Simulation summary

orthorhombic AgRu5Y6 [Immm]
functional: r²SCAN
real dielectric function ε1(633 nm): -4.0
Im(ε) at 633 nm: 12

tetragonal GaSi3W2 [P4mm]
functional: r²SCAN
real dielectric function ε1(633 nm): 17
Im(ε) at 633 nm: 7.9

tetragonal Ag5InSn2 [I4/mmm]
functional: r²SCAN
real dielectric function ε1(633 nm): -17
Im(ε) at 633 nm: 15

orthorhombic ordered Mg0.1875Zn0.8125 [Amm2]
functional: r²SCAN
real dielectric function ε1(633 nm): -34
Im(ε) at 633 nm: 10

monoclinic As2La4SbSe [P2/m]
functional: r2SCAN+rVV10
real dielectric function ε1(633 nm): 9.2
Im(ε) at 633 nm: 6.6

rhombohedral hafnium tin carbide [R-3m]
functional: r²SCAN
real dielectric function ε1(633 nm): 1.9
Im(ε) at 633 nm: 15

orthorhombic Ag5Ba2Ga5 [Amm2]
functional: r²SCAN
real dielectric function ε1(633 nm): -7.2
Im(ε) at 633 nm: 23

tetragonal La2PPd4Pt2 [I4/mmm]
functional: r²SCAN
real dielectric function ε1(633 nm): 1.9
Im(ε) at 633 nm: 13